DFT results

1. Sr3Au4Al2 (space group C2/m), (010) surface, 4.6 Å film: r²SCAN density of states within about 0.2 eV of the Fermi level 0.578 states/eV per atom
2. CaY$_2$O$_2$ (calcium yttrium oxide) (space group I4/mmm), (100) surface plane, 5.8 Å thick film: HSE (remark: doubtful) density of states within about 0.2 eV of the Fermi level 0.399 states/eV per atom
3. NiPo (space group P63/mmc), (10-10) surface, 3.6 Å film: HSE12s density of states within about 0.2 eV of the Fermi level 0.357 states/eV per atom
4. TiNb$_2$Cu intermetallic (space group P4mm), (110) surface plane, 4.6 Å thick film: BEEF-vdW density of states within about 0.2 eV of the Fermi level 1.098 states/eV per atom
5. Y2Ni2Se (space group R-3m): r²SCAN+rVV10 density of states within about 0.2 eV of the Fermi level 0.638 states/eV per atom, spin polarisation near the Fermi level -32.59 %, largest spin moment on one atom 0.360 μB
6. GaAlGe (gallium aluminum germanide), (110) slab, thickness ≈ 11 Å, indices referred to the ordered cell, Mg substituted for the outermost Al: WC density of states within about 0.2 eV of the Fermi level 0.376 states/eV per atom
7. Ti$_2$MoSb (titanium molybdenum antimonide) (space group P4/mmm), (110) surface plane, 12.0 Å thick film: WC density of states within about 0.2 eV of the Fermi level 0.887 states/eV per atom
8. Ti$_4$CoGe$_3$ (titanium cobalt germanide) (space group I4/mcm), (101) surface plane, 11.0 Å thick film: r²SCAN density of states within about 0.2 eV of the Fermi level 0.876 states/eV per atom
9. Y$_5$Au$_4$Al intermetallic (space group P4/mmm), (110) surface plane, 5.0 Å thick film: GAM (remark: doubtful) density of states within about 0.2 eV of the Fermi level 1.162 states/eV per atom
10. RuIr$_3$Co intermetallic (space group C2/m), (001) surface plane, 10.1 Å thick film: GGA-PBEsol density of states within about 0.2 eV of the Fermi level 1.213 states/eV per atom, spin polarisation near the Fermi level -0.54 %, largest spin moment on one atom 1.340 μB
11. tetragonal YC2 (space group I4/mmm), (001) surface, 15.4 Å film: DFT-LDA density of states within about 0.2 eV of the Fermi level 0.316 states/eV per atom
12. MoGeO2 (space group R-3m), (11-20) surface, 5.6 Å film: r²SCAN+rVV10 density of states within about 0.2 eV of the Fermi level 0.261 states/eV per atom